## GaPt₂ [No. 51], relaxed using the r2SCAN functional, b the shortest axis and a the longest
HSE06 results
resistivity–mean free path product for transport along a, constant-λ approximation: 56.5 ×10⁻¹⁶ Ω m²
resistivity–mean free path product for transport along b, constant-λ approximation: 42.8 ×10⁻¹⁶ Ω m²
product of bulk resistivity and electron mean free path for current along c, with constant mean free path: 86.2 ×10⁻¹⁶ Ω m²
ρ·λ (constant-MFP model, with ρ taken as 3/Tr σ): 57.0 ×10⁻¹⁶ Ω m²

## a-Si₃N₄ with an areal density of 4.3 per nm² for NH₂ and 4.3 per nm² for NH, reaction RuO4 → RuO4* (in which the surface's Si-N bond parts) at a full inhibitor layer of butyltrihydroxysilane (bound by Si(nBu)(OH)3 + NH2* → SiC4H11O3* + NH3; 3.4 per nm²), lateral cell area 1.16 nm², under 10 Pa of gas
transition-state theory on r²SCAN+rVV10 results
remark: not checked against measurements; a structure isn't fully relaxed; from a constrained structure, not a true saddle; its edge-sharing tetrahedra may be unusually reactive; its electronic state is in doubt; one patch of a glass that a learned potential made; the slab has a lower form; with estimated vibrations
log10 of the prefactor of the reaction from the adsorbed state in s⁻¹ at 250 °C: 12.8
common logarithm of the forward reaction rate coefficient (per second, from the adsorbed state) at 250 °C: -15.9

## amorphous indium gallium oxide (2:1 In:Ga) with one O replaced by Cl, at an O site originally bonded to Ga at 1.85 Å, In at 2.17 Å, In at 2.18 Å, Ga at 2.23 Å, Fermi level at the conduction band minimum, against ½Cl2 and ½O2
HSE06 (relaxed in HSE06) results
remark: a learned potential made the glass; not checked against measurements; one site in one model
E^f (q = +1): 2.00 eV
E^f (q = -1): 3.64 eV

## H-terminated Si(001)-(2×1) under +3.0% biaxial strain, reaction H* + H* → H2(g) (recombinative desorption) at the two atoms of one dimer (Si-H and Si-H), periodic surface cell, 2.51 nm²
HSE06-D3(BJ)//r²SCAN+rVV10 results
remark: r2SCAN+rVV10 missed its lab check on barriers
activation barrier: 2.63 eV
activation energy of the reverse reaction starting from the adsorbed products: 0.55 eV

## hydroxylated m-ZrO₂(1̄11), bridging OH coverage 4.5 nm⁻², reaction O-[C4H12NSi]* + Hf(NMe2)4 → O-Hf(NMe2)3* + [C4H12NSi]NMe2* (Hf(NMe2)4 = tetrakis(dimethylamido)hafnium) at a full inhibitor layer of bis(dimethylamino)dimethylsilane (bound by SiMe2(NMe2)2 + H* → SiC4H12N* + C2H7N; 2.3 per nm²), lateral cell area 1.33 nm², under 10 Pa of gas
transition-state theory on optB88-vdW//r²SCAN+rVV10 results
remark: not checked against measurements; from a constrained structure, not a true saddle; the final products' energy is unknown; the reference layer relaxed to a lower form; with estimated vibrations
log10 of the net turnover frequency in s⁻¹ at 150 °C, neglecting competing reactions: -47.6
log10 of the net turnover frequency in s⁻¹ at 250 °C, neglecting competing reactions: -40.1
log10 of the net turnover frequency in s⁻¹ at 350 °C, neglecting competing reactions: -35.0

## elementary step SiF₂I* → SiFI* + F* at the Co/Si-terminated (100) surface of CoSi
harmonic transition-state theory on rev-vdW-DF2 results
remark: this method missed its lab check on barriers; no saddle was found on the path
log10 of the forward rate constant in s⁻¹ at 200 °C: 7.1
log10 of the forward rate constant in s⁻¹ at 300 °C: 8.2
log10 of the forward rate constant in s⁻¹ at 400 °C: 9.1
log10 of the reverse rate coefficient in s⁻¹ per surface site at 300 °C, for unit coverages of the reacting species: 12.5

## gas-phase dissociative ionization e⁻ + GeH(NMe2) → GeH + NMe2⁺ + 2 e⁻
CCSD(T)//ωB97X-D3(BJ) results
remark: not checked against measurements; a ground state's spin is unsure; the ion is taken intact, though it has a lower isomer
0 K thermochemical threshold energy: 12.35 eV

## 3C-SiC [F-43m], Be on Si's site
r²SCAN with HSE06 band edges results
zero-phonon line for hole capture in charge state -2: 1.43 eV
lattice reorganization energy λ (h⁺ capture, initial q = -2): 0.30 eV
⟨ħω⟩ (h⁺ capture, initial q = -2): 55 meV
lower limit on the Huang–Rhys factor for hole capture by a center of charge -2: 5.4
classical nonradiative hole-trapping barrier (defect charge -2 before capture): 1.08 eV
emission linewidth at 300 K for hole capture by the -2 charge state: 0.34 eV

## polar orthorhombic (Pca21) HfO2 with Y on 6.25% of the cation sites, Ce on 3.12% of the cation sites and compensating vacancies on 1.56% of the O sites, stress-free, one quasi-random Hf29Y2CeO63 cell, lowest unconstrained path found for polarization reversal in 32 formula units
r²SCAN+rVV10 results
remark: not checked against measurements; the saddle is unconfirmed; may be too low
polarisation switching barrier: 50.5 meV per formula unit

## NCO⁻ formation from gaseous Ti(NCO)₄ by electron-induced ion-pair dissociation, leaving Ti(NCO)₃⁺
ωB97M-V//ωB97X-D3(BJ) results
remark: not checked against measurements
0 K thermochemical threshold energy: 8.85 eV

## acetic acid adsorbed on bare cubic TaN(100), distorted, coverage 0.65 per nm², intact
RPA@PBEsol//r²SCAN+rVV10 results
remark: not checked against measurements; the thin slab distorts; the surface is metastable, as it has a lower form; at best metastable, as a reacted form is lower in r2SCAN+rVV10
binding energy to the surface (negative if bound): -1.70 eV

## gaseous InClBr⁺, singlet, cation of: bromochloroindium
ωB97X-D3(BJ) results
harmonic frequency 1 of 4 (lowest to highest): 82 1/cm
harmonic frequency 2 of 4 (lowest to highest): 83 1/cm
harmonic frequency 3 of 4 (lowest to highest): 299 1/cm
harmonic frequency 4 of 4 (lowest to highest): 483 1/cm

## bare Co(0001), reaction Hf(NMe2)4 → C8H23HfN4* + H* (by C-H scission; Hf(NMe2)4 = tetrakis(dimethylamido)hafnium) at a full inhibitor layer of butanethiol (bound by BuSH → C4H9S* + ½ H2; 6.1 per nm²), less one molecule per cell,, 1.47 nm² cell
r²SCAN+rVV10 results
remark: not checked against measurements; a surface atom is drawn up, over an unknown barrier; from a constrained structure, not a true saddle
transition-state energy relative to the separated reactants: 2.78 eV
activation barrier from the adsorbed state: 3.40 eV

## clean Cu(111), reaction C5H4N* + H2O → pyridine + OH* at a full inhibitor layer of pyridine (bound by pyridine → C5H4N* + ½ H2; 4.7 per nm²), simulation cell cross-section 1.48 nm²
r²SCAN+rVV10 results
dTS(H–C) of the bond formed in the reaction: 1.43 Å
dTS(O–H) of the bond cleaved in the reaction: 1.17 Å
shorter of the two scissile carbon–copper bond distances at the transition state: 2.46 Å
carbon–copper distance in the transition state for the longer of the two such bonds broken in the reaction: 3.15 Å
dTS(N–Cu) of the bond cleaved in the reaction: 2.01 Å
lower limit on the imaginary-mode wavenumber at the TS: 899 1/cm

## gas-phase dissociation SiMe2(nBu)⁻ → SiMe2 + nBu⁻
ωB97M-V//ωB97X-D3(BJ) results
remark: not checked against measurements
dissociation energy D_0: 3.46 eV

## InHg₁₀Ba₃ [No. 71], r2SCAN-optimized geometry with lattice parameters a < b < c
PBEsol + Boltzmann transport with a constant relaxation time results
remark: the same calculation in r2SCAN missed its lab check on Hall coefficients for a constant mean free path; a component's sign depends on the scattering that is assumed
low-field ordinary Hall constant at 295 K for a field applied along the a direction (positive if hole-like): 1.80 ×10⁻¹⁰ m³/C
ordinary Hall effect (OHE) coefficient in a weak b-axis magnetic field at 295 K (negative for electrons): -0.170 ×10⁻¹⁰ m³/C
ordinary part of the weak-field Hall coefficient at 295 K for H//c (RH < 0 if electron-like): -8.50 ×10⁻¹⁰ m³/C
orientationally averaged weak-field ordinary Hall coefficient at 295 K: -2.29 ×10⁻¹⁰ m³/C

## NH2 adsorbed on hydroxylated β-Ga2O3(010), with 5.8 terminal OH and 5.8 bridging OH per nm², coverage 0.73 per nm², intact
ωB97M-V//r²SCAN+rVV10 results
remark: not checked against measurements
binding energy to the surface (negative if bound): -0.83 eV

## reaction Ni(CH3N(CH3)CHCH(CH3)O)(dmap)* → Ni(dmap)* + CH3N(CH3)CHCH(CH3)O* on Ni/Si-terminated NiSi(111), dmap: 1-dimethylamino-2-propoxide
RPBE//rev-vdW-DF2 results
remark: this method puts whole depositions too far uphill
energy change of the surface reaction, each species adsorbed on its own: -1.69 eV

## gas-phase dissociation AlMe(Me-amd) → Al(Me-amd) + CH3, Me-amd: N,N'-dimethylacetamidinato
ωB97M-V//ωB97X-D3(BJ) results
remark: not checked against measurements
energy required to break the bond at T = 0 K: 1.91 eV

## gaseous PhCF3, name: trifluoromethylbenzene
ωB97X-D3(BJ) results
C-F bond distance: 1.350 Å
shortest C–C bond: 1.396 Å
longest bond distance R(C–C): 1.511 Å
C-H bond distance: 1.093 Å

## ordered Hf₀.₅Zr₀.₅O₂ [No. 7], complex of a La substitutional on Hf and H at an interstitial site, atomically ordered alloy, global-minimum geometry for each charge state q
r2SCAN results
remark: not checked against measurements
relaxation volume for q = -2, EF at the VBM: 16.6 Å3
V_rel (q = -2, EF = CBM): 12.5 Å3
change in formation energy per unit tensile biaxial strain in the (001) plane for charge state -2 with the Fermi level at the valence band maximum: -209 meV/%
formation energy change per unit tensile strain under [100] uniaxial stress, q = -2, EF at the valence band maximum: -32 meV/%

## intact Ga–O bond near the amorphous Al₂O₃/amorphous InGaZnO₄ interface, 1.1 Å into the amorphous InGaZnO4 from interface 2, total charge 0, reaction: Ga-O + H2 → Ga-H + H-O
HSE06 + transition-state theory with a kT/h prefactor results
remark: one path at one site in one model; may include a change elsewhere in the stack; not checked against measurements
log10(k_forward [s⁻¹]), ZPE included, at 125 °C: 6.4
log10(k_forward [s⁻¹]), ZPE included, at 400 °C: 9.3

## gaseous FeCl(CO)3, name: tricarbonylchloroiron
r²SCAN-D4//ωB97X-D3(BJ) results
remark: not checked against measurements
vertical detachment energy of the anion: 3.32 eV

## w-ZnO with 12.5% La and 6.25% compensating vacancies on the cation sublattice, fully relaxed, single Zn₃₉La₆O₄₈ SQS
r²SCAN+rVV10 results
ρ: 5.837 g cm⁻³

## isolated system of one neutral chlorine atom and one neutral niobium atom, head-on impact, CM-frame energies, lowest electronic state obtained
scalar-relativistic LDA results
remark: not checked against measurements
classical turning point at 1 eV: 1.665 Å
classical turning point at 3 eV: 1.609 Å
classical turning point at 10 eV: 1.479 Å
classical turning point at 30 eV: 1.289 Å
classical turning point at 100 eV: 1.029 Å
classical turning point at 300 eV: 0.791 Å

## OH-terminated amorphous SiO₂ (4.1 OH nm⁻²), reaction O-H* + HfCpCl3 → O-Hf(C5H5)Cl2* + HCl (HfCpCl3 = trichloro(cyclopentadienyl)hafnium), simulation cell cross-section 1.45 nm²
r²SCAN+rVV10 results
remark: one patch of a glass that a learned potential made; the slab has a lower form
dTS(H–Cl) of the bond formed in the reaction: 1.41 Å
dTS(Hf–O) of the bond formed in the reaction: 2.04 Å
dTS(O–H) of the bond cleaved in the reaction: 1.41 Å
dTS(Hf–Cl) of the bond cleaved in the reaction: 2.85 Å
lower limit on the imaginary-mode wavenumber at the TS: 234 1/cm
ZPE correction to ETS (reference: separated reactants): -0.08 eV

## product complex of the gas-phase silylation Mo(CH2CHCH2)Cp(CO)2 + SiH4 → Mo(SiH3)Cp(CO)2 + CH3CHCH2, spin multiplicity 1
ωB97M-V//ωB97X-D3(BJ) results
remark: not checked against measurements
H_rel (298 K, separated reactants as zero): -12.7 kJ mol⁻¹

## sphalerite-type AlN with Ca and Ti occupying 25% and 25% of the cation sublattice, respectively, fully relaxed, single Al₂₄Ca₁₂Ti₁₂N₄₈ SQS
r²SCAN+rVV10 results
remark: not checked against measurements
a-axis length: 4.631 Å

## H2O/2OH defect from one additional water molecule in amorphous In-Ga-Zn-O (cation composition 10:1:1), at a site beside a void where it rests at charge 0 as two hydroxyls, with O bonded to In at 2.15 Å, In at 2.17 Å, and O bonded to In at 2.22 Å, In at 2.23 Å, In at 2.25 Å
HISS results
remark: a learned potential made the glass; not checked against measurements, and a related check on crystals missed; one site in one model
ΔE(molecule → 2 OH): -1.59 eV

## oxygen vacancy in amorphous InGaZnO₄ (cooling rate 3 K/ps), 168-atom supercell, sample 1
HSE06 (relaxed in HSE06) + transition-state theory with r²SCAN prefactors results
remark: a learned potential made the glass; not checked against measurements; the highest saddle's energy is only estimated
log10 D (cm²/s) at 100 °C, q = +2: -21.3
log10 D (cm²/s) at 200 °C, q = +2: -16.8
log10 D (cm²/s) at 300 °C, q = +2: -13.9
log10 D (cm²/s) at 400 °C, q = +2: -12.0

## reaction Ru(cyclo[C(CHCH3)CHCHCHCH])(EtCp)* → Ru(EtCp)* + cyclo[C(CHCH3)CHCHCHCH]* on Ru(10-11)
r²SCAN+rVV10//rev-vdW-DF2 results
remark: this method puts whole depositions too far uphill
energy change of the surface reaction, each species adsorbed on its own: -0.71 eV

## gas-phase reaction SiH3(CH2tBu) → SiH2 + neopentane
PBE0-D3(BJ) results
remark: the same calculation in ωB97M-V missed its lab check
enthalpy of activation at 298 K (one step): 275.5 kJ mol⁻¹
molar entropy of activation for one step at 298 K and 1 bar: 6 J/(mol K)